When the Ag2GaAl2C(0001) surface in P-3m1 is calculated with r2SCAN, the surface energy is 0.9 J/m2.

We ran r2SCAN, against HSE06's band edges on S-site P (P_{S}) in Ca3PbS4 in C2/m and found that its dopant acceptor level above the valence-band top is 0.63 eV.

We ran r2SCAN on ordered Zr0.75Ti0.25C in C2/m and found that its formation energy is -0.9 eV/atom.

When Zn2Sn2SbP3 in C2 is calculated with r2SCAN+rVV10, the binding energy of a hydrogen-like donor is 5.4 meV, the orbital radius of a hydrogen-like donor is 92.5 Å and the static permittivity that screens a point charge is 14.5.

When LiIrAsP in P6_3mc is calculated with r2SCAN, the density is 8.46 g/cm³, the energy above competing phases is 227 meV/atom, the cohesive energy is 4.27 eV/atom and the states at Fermi level is 0.03 per eV per atom.

When Rb2MoS4 in Pnma is calculated with r2SCAN+rVV10, the net magnetic moment is 0.0 μB/atom.

We ran r2SCAN+rVV10 on montroydite (HgO) and found that its density is 11.23 g/cm³, its energy above competing phases is -414 meV/atom and its cohesive energy is 2.24 eV/atom. Experimentally, it has a density of 11.2 g/cm³ (298 K) and a cohesive energy of 400 kJ/mol (heats of formation).

When ThGeO4 in I41/amd is calculated with DD-RSH-CAM with spin-orbit coupling, the calculated band gap is 7.3 eV.

We ran r2SCAN on MoCoB in Pnma and found that its shear modulus is 195 GPa and its Young's modulus is 489 GPa.

When CsPd2Rh2O8 in C2/m is calculated with r2SCAN, the density is 6.99 g/cm³, the energy above competing phases is -6 meV/atom, the cohesive energy is 4.16 eV/atom and the states at Fermi level is 0.19 per eV per atom.

When the Sc3RuC4(112) surface in Immm is calculated with r2SCAN, the surface energy is 1.7 J/m2.

When the Ni5N(010) surface in Cmmm is calculated with r2SCAN, the work function is 5.0 eV.

We ran r2SCAN on NaTa7W10Sb2 in P4/mmm and found that its density is 15.70 g/cm³, its energy above competing phases is 48 meV/atom, its cohesive energy is 7.20 eV/atom and its states at Fermi level is 0.33 per eV per atom.

We ran HSE06 on spinel ZnIn2O4 and found that its calculated band gap is 3.0 eV.

We ran r2SCAN+rVV10 on Mo2SiS6 in Aem2 and found that its shear modulus is 18 GPa and its Young's modulus is 45 GPa.

When BiTcO5 in P-1 is calculated with r2SCAN+rVV10, the calculated band gap is 2.0 eV.

We ran r2SCAN+D4 on AsPSe3 in Pnn2 and found that its formation energy is -0.1 eV/atom.

We ran r2SCAN on the Ba4O(O2)3(001) surface in C2/m and found that its surface energy is 0.3 J/m2.

We ran r2SCAN on Föppl-structure Li2O2 and found that its net magnetic moment is 0.0 μB/atom.

We ran PBEsol on Ta7Rh21Pt12 in P-6m2 and found that its net magnetic moment is 0.0 μB/atom.

When SrSc7As4S4 in Cmmm is calculated with r2SCAN, the bulk modulus is 87 GPa.

We ran the study of a defect (r2SCAN, against HSE06's band edges) on an Ag interstitial defect (Ag_{i}) in ramsdellite-type TiO2 and found that its defect's formation energy in mid-gap, under the growth that favours it is 1.48 eV and its mid-gap cost of interstitial Ag from its element is 1.48 eV.

When RuW17S36 in Amm2 is calculated with r2SCAN+rVV10, the largest atomic moment is 0.57 μB and the magnetisation is 0.00 T.

When Fe2CoPt in P4/mmm is calculated with r2SCAN, the largest atomic moment is 3.19 μB, the magnetisation is 0.00 T, the size of the spin polarisation at Fermi level is 0.00 % and the lead of parallel spins over the best other order is -4 meV per magnetic atom.

When β-Fe2Mo3O12 is calculated with r2SCANh, the largest atomic moment is 4.01 μB and the magnetisation is 0.00 T. Experiment gives Fe2Mo3O12 (monoclinic, P21/c) an ordered moment of 4.34 μB (for Fe, 2 K, average over the Fe sites, powder neutron diffraction).

When LiVSiO4 in Pnma is calculated with HSE06 (remark: the magnetic order is undecided), the net magnetic moment is 0.3 μB/atom.

We ran r2SCAN on ZnIn2TiO6 in R3 and found that its volume is 12 Å³/atom.

We ran HSE06 on Bi2Hf5Ti17O48 in P2 and found that its density is 6.13 g/cm³ and its energy above competing phases is 54 meV/atom.

When CoNi2Zn in P4/mmm is calculated with r2SCAN, the largest atomic moment is 2.04 μB, the magnetisation is 0.72 T, the size of the spin polarisation at Fermi level is 37 % and the lead of parallel spins over the best other order is 36 meV per magnetic atom.

When Co2O3 in C2/m (spin-restricted) is calculated with r2SCAN+U+rVV10, the density is 6.08 g/cm³. Experimentally, Co2O3 (phase not stated) has a density of 5.2 g/cm³.

We ran r2SCAN on the CaB2C2(001) surface in P4/mbm and found that its work function is 1.6 eV.

We ran PBEsol on TiVSi in P-62m and found that its shear modulus is 82 GPa and its Young's modulus is 213 GPa.